Task: estimate the rev-vdW-DF2//r2SCAN+rVV10 result for the reaction MoCl5 → MoCl4* + Cl* at a full inhibitor layer of 1,3-diisopropylimidazol-2-ylidene (bound by IiPr → C9H15N2* + ½ H2; 1.7 per nm²) on bare TiN(100) (1.78 nm² cell) (remark: not checked against measurements; its electronic state is in doubt).
Answer: reaction energy before product desorption, relative to the separated reactants -2.59 eV

Task: estimate the rev-vdW-DF2//r2SCAN+rVV10 result for the reaction Ru(PhEt)(Et-chd) → Ru(Et-chd)* + PhEt* (Ru(PhEt)(Et-chd) = (1-ethyl-1,4-cyclohexadiene)(ethylbenzene)ruthenium) at a full inhibitor layer of aniline (bound by aniline → C6H6N* + ½ H2; 5.4 per nm²) on clean Cu(111) (surface cell area 1.48 nm²) (remark: not checked against measurements; a surface atom is drawn up, over an unknown barrier).
Answer: reaction energy before product desorption, relative to the separated reactants 1.68 eV

Q: What does rev-vdW-DF2//r2SCAN+rVV10 give for the reaction Mo(CO)6 → Mo(CO)5* + CO on hydroxylated monoclinic HfO₂(-111) surface with 2.3 terminal and 2.3 bridging OH groups per nm² (surface cell area 1.31 nm²) (remark: not checked against measurements)?
A: The reaction energy before product desorption, relative to the separated reactants is -0.31 eV, the ΔE, separated reactants → separated products is 0.25 eV and the gaseous product desorption energy is 0.55 eV.

Task: estimate the rev-vdW-DF2//r2SCAN+rVV10 result for the reaction MoOCl3* + H2 → MoHOCl2* + HCl on amorphous MoO3 with 4.1 OH per nm² (a model of molybdenum's native oxide), carrying the product of MoOCl4 → MoOCl3* + Cl* (surface cell area 1.46 nm²) (remark: not checked against measurements; one patch of a glass that a learned potential made; the precursor's own reaction is doubtful).
Answer: reaction energy before product desorption, relative to the separated reactants 1.03 eV and ΔE, separated reactants → separated products 0.91 eV

Q: What does r2SCAN+rVV10 give for the reaction Cl* + Hf(MeCp)2Me(OMe) → OMe* + Hf(MeCp)2MeCl (Hf(MeCp)2Me(OMe) = methoxo(methyl)bis(methylcyclopentadienyl)hafnium) on low-cristobalite SiO₂(101) carrying 4.9 surface-bound Cl per nm² (surface cell area 1.63 nm²) (remark: not checked against measurements)?
A: The reaction energy before product desorption, relative to the separated reactants is -1.17 eV, the ΔE, separated reactants → separated products is -0.75 eV and the gaseous product desorption energy is 0.42 eV.

Q: What does r2SCAN+rVV10 give for the reaction Hf(NMe2)4 → Hf(NMe2)3* + NMe2* (Hf(NMe2)4 = tetrakis(dimethylamido)hafnium) at a full inhibitor layer of (dimethylamino)trimethylsilane (bound by SiMe3(NMe2) → SiC5H14N* + ½ H2; 2.2 per nm²) on clean Ru(10-10) (surface cell area 0.92 nm²) (remark: not checked against measurements; r2SCAN+rVV10's magnetism here may be an artefact; the inhibitors move aside, over an unknown barrier)?
A: The reaction energy before product desorption, relative to the separated reactants is 0.88 eV.

Q: What does optB88-vdW//r2SCAN+rVV10 give for the reaction O-H* + RuCp2 → O-Ru(C5H5)* + CpH (RuCp2 = bis(cyclopentadienyl)ruthenium) on hydroxylated wz-ZnO(0001) slab with a bridging OH surface density of 5.6 nm⁻² (surface cell area 1.08 nm²) (remark: not checked against measurements; the polar slab has an unscreened field)?
A: The reaction energy before product desorption, relative to the separated reactants is 0.31 eV, the ΔE, separated reactants → separated products is 1.20 eV and the gaseous product desorption energy is 0.89 eV.

Q: What does rev-vdW-DF2//r2SCAN+rVV10 give for the reaction [C2H5S2]* + Ru(tmm)(CO)3 → [C2H5S2]Ru(tmm)(CO)2* + CO (Ru(tmm)(CO)3 = tricarbonyl(trimethylenemethane)ruthenium) at a full inhibitor layer of 1,2-ethanedithiol (bound by ethanedithiol + NH2* → C2H5S2* + NH3; 3.4 per nm²), less one molecule per cell, on amorphous Si₃N₄ with 4.3 NH₂ and 4.3 NH per 100 Å² of surface (surface cell area 1.16 nm²) (remark: not checked against measurements; its edge-sharing tetrahedra may be unusually reactive; one patch of a glass that a learned potential made; the reference layer relaxed to a lower form; the slab has a lower form)?
A: The reaction energy before product desorption, relative to the separated reactants is 0.38 eV and the ΔE, separated reactants → separated products is 0.51 eV.

Task: estimate the rev-vdW-DF2//r2SCAN+rVV10 result for the reaction [C2H3O2]* + CoCp2 → C5H5* + [C2H3O2]Co(C5H5)* (CoCp2 = bis(cyclopentadienyl)cobalt) at a full inhibitor layer of acetic acid (bound by AcOH → C2H3O2* + ½ H2; 6.8 per nm²), less one molecule per cell, on clean Co(0001) (surface cell area 1.47 nm²) (remark: not checked against measurements).
Answer: reaction energy before product desorption, relative to the separated reactants 0.38 eV

Q: What does RPBE//r2SCAN+rVV10 give for the reaction BuSH → SBu* + H* (by S-H scission, on the surface's metal atoms; BuSH = butanethiol) on bare cubic TaN(100), distorted (1.54 nm² cell) (remark: not checked against measurements; a structure isn't fully relaxed; its electronic state is in doubt; the ideal slab's distortion is peculiar to this cell)?
A: The ΔE_rxn (separated reactants → adsorbed products, surface annealed) is -1.45 eV.

Q: What does optB88-vdW//r2SCAN+rVV10 give for the reaction C2H6Si* → CH3* + CH3Si* at a full inhibitor layer of dichlorodimethylsilane (bound by SiMe2Cl2 → SiC2H6* + 2 Cl*; 2.0 per nm²) on clean W(110) (surface cell area 1.48 nm²) (remark: r2SCAN+rVV10 missed its lab check on layers' densities and losses; other bonds change too; the products may lie far above their lowest places)?
A: The heat of reaction at the DFT energy level (ΔE), to adsorbed products is -0.06 eV.

Q: What does r2SCAN+rVV10 give for the reaction Ru(PhEt)* + H2 → Ru(H2)* + PhEt on amorphous WO3 with 4.1 OH per nm² (a model of tungsten's native oxide), carrying the product of Ru(PhEt)(Et-chd) → Ru(PhEt)* + Et-chd (1.46 nm² cell) (remark: not checked against measurements; one patch of a glass that a learned potential made; the precursor's own reaction is doubtful)?
A: The ΔE, separated reactants → separated products is 2.21 eV.

Task: estimate the ωB97M-V//r2SCAN+rVV10 result for the reaction O-H* + Ru(PhEt)(Et-chd) → O-Ru(PhEt)(Et-chd·H)* (Ru(PhEt)(Et-chd) = (1-ethyl-1,4-cyclohexadiene)(ethylbenzene)ruthenium) on amorphous Si₂N₂O functionalized with NH₂ at 1.7/nm², OH at 3.4/nm² and NH at 3.4/nm² (surface cell area 1.18 nm²) (remark: not checked against measurements; its edge-sharing tetrahedra may be unusually reactive; one patch of a glass that a learned potential made; the slab has a lower form).
Answer: reaction energy before product desorption, relative to the separated reactants -0.50 eV

Task: estimate the optB88-vdW//r2SCAN+rVV10 result for the reaction O-H* + Hf(NMe2)4 → O-Hf(NMe2)3* + HNMe2 (Hf(NMe2)4 = tetrakis(dimethylamido)hafnium) at a full inhibitor layer of butylphosphonic acid (bound by BuPO3H2 → PC4H10O3* + H*; 2.8 per nm²) on native cobalt oxide, modelled as wurtzite CoO(0001) with 5.7 bridging OH/nm² (surface cell area 1.40 nm²) (remark: not checked against measurements; a product has no bond to the surface, and might desorb; a surface atom is drawn up, over an unknown barrier; other bonds change too; this method nearly closes the oxide's gap).
Answer: reaction energy before product desorption, relative to the separated reactants -2.49 eV and ΔE, separated reactants → separated products -1.77 eV

Task: estimate the rev-vdW-DF2//r2SCAN+rVV10 result for the reaction [C4H9S]* + MoCl5 → Cl* + [C4H9S]MoCl4 at a full inhibitor layer of butanethiol (bound by BuSH + OH* → C4H9S* + H2O; 5.8 per nm²), less one molecule per cell, on hexagonal La₂O₃(0001) surface with a hydroxyl density of 10.0 OH/nm² (surface cell area 1.20 nm²) (remark: not checked against measurements; other bonds change too; the slab has a lower form; the surface has many forms, and lower ones may exist).
Answer: ΔE, separated reactants → separated products -0.74 eV

Task: estimate the rev-vdW-DF2//r2SCAN+rVV10 result for the reaction Ru(chd)(CO)3 → Ru(chd)(CO)2* + CO (Ru(chd)(CO)3 = tricarbonyl(1,3-cyclohexadiene)ruthenium) on disordered RuO2 layer on Ru(0001), with 3.8 OH per nm² (a model of ruthenium's native oxide) (1.57 nm² cell) (remark: not checked against measurements; its electronic state is in doubt; one patch of a glass that a learned potential made).
Answer: reaction energy between isolated reactants and isolated products, surface annealed -0.05 eV